## Ba₂CoB₂O₆ (C2/m, #12), (100) facet, slab thickness = 12.5 Å
DFT-PBEsol results
remark: not the ground state
largest local spin magnetic moment μ_spin: 2.534 μB

## RbCaVI₅Cl (P1, #1)
DFT-r2SCAN results
largest local spin magnetic moment μ_spin: 1.972 μB
enthalpy of mixing ΔH_mix from the P312 end members RbCaVCl₆ and RbCaVI₆: -25.03 meV atom⁻¹

## KMnF4 (P21/c), (010) surface, 7.7 Å film
DFT-HSE06 results
largest local spin magnetic moment μ_spin: 3.419 μB

## Mn2CoZn (F-43m), (110) surface, 4.0 Å film
AM05 results
largest local spin magnetic moment μ_spin: 3.970 μB

## PdFeCl₄ (I-4, #82)
DFT-HSE06 results
largest local spin magnetic moment μ_spin: 3.556 μB

## HNiOCl (R3m, #160), (010) facet, slab thickness = 8.1 Å
DFT-r2SCAN results
remark: doubtful: the result may have an error that comes from the set-up or the analysis
largest local spin magnetic moment μ_spin: 1.659 μB

## H₄CrO₂Cl₂ (C2/m, #12)
DFT-PBEsol results
remark: not the ground state
largest local spin magnetic moment μ_spin: 3.187 μB

## Fe₂HfF₈ (I-42m, #121), (110) facet, slab thickness = 10.4 Å
PBEsol+U results
largest local spin magnetic moment μ_spin: 3.776 μB

## K₃LiIrO₄ (C2/c, #15)
DFT-PBEsol results
largest local spin magnetic moment μ_spin: 1.294 μB

## MgNi4O8 (R-3m)
DFT-PBEsol results
remark: not the ground state; doubtful: the moment doesn't fit the electron count, so bands are partly filled on this k-mesh
largest local spin magnetic moment μ_spin: 1.465 μB

## ordered Ba₀.₅Sr₀.₂₅Ca₀.₂₅Se (P2/m, #10), As at the Se position (next to 3 Ba, 2 Ca and 1 Sr), 1 out of 24
DFT-HSE06 results
remark: doubtful: differences from other cells or methods may come from unequal k-meshes, smearings or other settings
largest local spin magnetic moment μ_spin: 0.607 μB

## ScVO₃ (R-3, #148), (11-20) facet, slab thickness = 10.3 Å
DFT-HSE06 results
largest local spin magnetic moment μ_spin: 1.951 μB